Simulation summary

formula, symmetry, method, remark, energy relative to the composition-weighted average of CdS and ZnS in their P63mc forms [meV per atom]
Zn2CdS3, "Cmc2_1, orthorhombic", GGA-PBEsol, doubtful: it includes the strain energy of another functional's geometry, 2.845